Calculated properties

PBEsol run on Cd₅S₃SeTe (100) (Imm2, no. 44), film thickness 4.3 Å finished: surface energy = 0.30 J/m²
SG4 run on CaCs₂ClI₃ (010) (Immm, no. 71), film thickness 15.1 Å (remark: doubtful: it includes the strain energy of another functional's geometry) finished: surface energy = 0.11 J/m²
PET-OMat-S (machine-learned potential) run on AlFe₃V₂ (110) (P4/mmm, no. 123), film thickness 8.0 Å finished: surface energy = 2.40 J/m²
PBEsol run on ZrAg₂Cl₆ (0001) (R3̄, no. 148), film thickness 17.5 Å finished: surface energy = 0.02 J/m²
r2SCAN run on AlAg₂Sc₂ (110) (Cmmm, no. 65), film thickness 8.4 Å finished: surface energy = 1.54 J/m²
vdW-DF3-opt2 run on In₂Mg (001) (C2/c, no. 15), film thickness 6.9 Å (remark: doubtful: it includes the strain energy of another functional's geometry) finished: surface energy = 0.66 J/m²
HSE06 run on wurtz-stannite CdLi₂GeS₄ (010), film thickness 13.6 Å finished: surface energy = 0.22 J/m²
MACE-MPA-0 (machine-learned potential) run on CoCr₅ (100) (Cmmm, no. 65), film thickness 7.9 Å finished: surface energy = 2.66 J/m²